Relaxed structures from a DFT study of interstitial C at the Σ5 (310)[001] symmetric tilt grain boundary in L12 Al3Sc

They can include metastable forms and reference structures, such as a clean host or a free molecule. Learned potentials proposed many of the starting structures, and made any amorphous part.

A slab (Al132CSc44), relaxed in r2SCAN with the first 24 atoms held:
177
Lattice="8.1732 0 0 4.0866 12.923 0 0 0 42.1" pbc="T T F"
Al 3.065 2.261 19.645
Al 7.152 2.261 19.645
Al 3.065 8.894 19.55
Al 7.152 8.894 19.55
Sc 5.108 10.706 20.662
Sc 9.195 10.706 20.662
Al 7.152 12.741 20.888
Al 11.238 12.741 20.888
Sc 5.108 3.992 20.997
Sc 9.195 3.992 20.997
Al 3.065 6.126 21.046
Al 7.152 6.126 21.046
Al 3.065 8.679 22.084
Al 7.152 8.679 22.084
Al 3.065 2.187 22.296
Al 7.152 2.187 22.296
Al 5.108 6.667 22.637
Al 9.195 6.667 22.637
Al 1.022 0.276 22.675
Al 5.108 0.276 22.675
Al 3.065 4.716 23.289
Al 7.152 4.716 23.289
Sc 7.152 11.261 23.374
Sc 11.238 11.261 23.374
Al 5.108 6.749 6.495
Al 9.195 6.749 6.494
Sc 3.064 8.951 6.646
Sc 7.151 8.951 6.646
Al 5.104 4.3 7.476
Al 9.191 4.3 7.476
Al 5.11 10.806 7.561
Al 9.196 10.807 7.559
Al 7.152 12.477 8.048
Al 11.239 12.477 8.048
Al 3.066 6.316 8.169
Al 7.152 6.316 8.169
Sc 1.024 1.637 8.607
Sc 5.11 1.637 8.607
Al 5.105 8.256 8.775
Al 9.191 8.256 8.774
Al 3.063 3.639 9.277
Al 7.15 3.639 9.277
Al 7.153 10.036 9.412
Al 11.239 10.036 9.412
Al 5.109 11.98 10.047
Al 9.195 11.98 10.046
Sc 5.108 5.611 10.134
Sc 9.195 5.611 10.134
Al 3.065 1.011 10.6
Al 7.152 1.011 10.6
Al 3.066 7.519 10.752
Al 7.153 7.519 10.752
Al 1.024 2.968 11.285
Al 5.111 2.968 11.285
Sc 5.109 9.419 11.467
Sc 9.196 9.419 11.467
Al 3.066 4.884 12.008
Al 7.152 4.884 12.008
Al 7.152 11.373 11.992
Al 11.239 11.373 11.992
Sc 1.023 0.381 12.596
Sc 5.109 0.381 12.596
Al 5.109 6.837 12.707
Al 9.196 6.837 12.707
Al 3.066 2.324 13.254
Al 7.152 2.324 13.254
Al 3.064 8.786 13.364
Al 7.151 8.786 13.364
Sc 5.109 4.252 13.965
Sc 9.196 4.252 13.965
Al 5.11 10.738 13.974
Al 9.196 10.738 13.974
Al 3.066 6.196 14.622
Al 7.153 6.196 14.622
Al 7.153 12.669 14.571
Al 11.239 12.669 14.571
Al 1.022 1.679 15.209
Al 5.109 1.679 15.208
Sc 5.109 8.145 15.291
Sc 9.196 8.145 15.291
Al 3.066 3.627 15.897
Al 7.152 3.627 15.897
Al 7.152 10.088 15.929
Al 11.239 10.088 15.929
Sc 5.109 12.04 16.53
Sc 9.196 12.04 16.53
Al 5.109 5.564 16.607
Al 9.195 5.564 16.607
Al 3.065 1.031 17.149
Al 7.151 1.031 17.149
Al 3.065 7.459 17.228
Al 7.152 7.459 17.228
Sc 1.022 2.964 17.763
Sc 5.109 2.964 17.763
Al 5.109 9.493 17.878
Al 9.195 9.494 17.878
Al 7.153 11.413 18.507
Al 11.239 11.412 18.507
Al 3.066 4.864 18.62
Al 7.152 4.864 18.621
Al 1.022 0.452 19.177
Al 5.108 0.452 19.176
Sc 5.108 6.908 19.227
Sc 9.195 6.908 19.226
Al 1.021 2.922 23.935
Al 5.108 2.923 23.932
Al 5.109 9.307 23.863
Al 9.196 9.308 23.863
Sc 3.065 7.353 24.645
Sc 7.152 7.353 24.645
Al 3.065 0.918 24.685
Al 7.151 0.917 24.685
Al 5.108 5.431 25.286
Al 9.195 5.429 25.291
Al 5.109 11.903 25.279
Al 9.196 11.906 25.276
Al 7.154 9.947 25.914
Al 11.238 9.946 25.915
Sc 3.068 3.519 25.967
Sc 7.147 3.519 25.967
Al 1.021 1.566 26.586
Al 5.108 1.562 26.587
Al 5.109 8.012 26.572
Al 9.196 8.013 26.573
Sc 7.153 12.538 27.217
Sc 11.239 12.539 27.217
Al 3.068 6.082 27.253
Al 7.148 6.082 27.253
Al 9.194 4.149 27.911
Al 5.108 4.153 27.919
Al 5.109 10.598 27.862
Al 9.195 10.598 27.865
Al 3.065 2.203 28.544
Al 7.152 2.202 28.543
Sc 3.067 8.66 28.524
Sc 7.152 8.659 28.524
Al 1.023 0.271 29.163
Al 5.109 0.27 29.163
Al 5.109 6.74 29.201
Al 9.195 6.723 29.177
Al 7.152 11.248 29.809
Al 11.241 11.247 29.809
Sc 3.078 4.787 29.88
Sc 7.14 4.787 29.879
Al 1.023 2.841 30.497
Al 5.109 2.837 30.518
Al 5.109 9.284 30.461
Al 9.196 9.306 30.463
Sc 3.066 0.899 31.106
Sc 7.153 0.899 31.105
Al 3.047 7.387 31.155
Al 7.172 7.387 31.156
Al 9.197 11.907 31.749
Al 9.196 5.38 31.789
Al 5.11 11.892 31.753
Al 5.11 5.441 31.865
Sc 7.138 9.969 32.365
Sc 11.255 9.969 32.365
Al 3.07 3.445 32.471
Al 7.147 3.446 32.471
Al 1.023 1.503 33.116
Al 5.11 1.51 33.095
Al 9.195 8.096 33.065
Al 5.109 8.028 33.186
Sc 2.944 6.066 33.776
C 5.109 6.149 33.839
Sc 7.274 6.066 33.778
Al 7.146 12.469 33.849
Al 11.248 12.47 33.848
Al 9.197 10.724 34.246
Al 9.196 3.999 34.294
Al 5.111 10.713 34.275
Al 5.109 4.209 34.41
Sc 3.112 2.194 35.082
Sc 7.107 2.194 35.084
Al 1.023 0.22 35.598
Al 5.11 0.195 35.574
